Compound & Symmetry & Case & Theory & E$_{vac}$ − E$_{CBM}$ [eV] \\
\hline
beta-Sn$_{3}$N$_{4}$(0001) & P6$_{3}$/m & 6.9 Å film & GGA-PBE & 4.97 \\
Ga$_{3}$P$_{2}$As(010) & Imm2 & 11.8 Å film & GGA-PBE & 4.09 \\
InAlP2 & Pmc21 & (010) surface, 13.8 Å film & GGA-PBEsol & 4.00 \\
ordered Cd$_{0.5}$Hg$_{0.5}$Br$_{2}$ & C2/m & 2D form, 1 layer & PBE+D3(BJ) & 4.80 \\